DFT results

## (111) surface of iridium with 25% of its fcc hollows occupied by oxygen in a 2×2 superstructure, surface Ir atom (bonded to 9 Ir, and to O of the adsorbate; 1.2 Å below the adsorbate-free surface's top heavy atom) beside intact adsorbed HCOOH, surface coverage 0.98 nm⁻²
r2SCAN+rVV10 results
shortest bond length Ir-Ir: 2.71 Å
longest bond length Ir-Ir: 2.74 Å
bond length Ir-O (to the adsorbate): 2.14 Å